First-principles data

TaNbGe [Fmmm, No. 69] by mBEEF → cell volume per atom 16.5 Å^3/atom
Hf2NbC3 [P-3m1, No. 164], uniaxial [0001] strain of -0.8% by MACE-MPA-0 (machine-learned potential) → cell volume per atom 12.1 Å^3/atom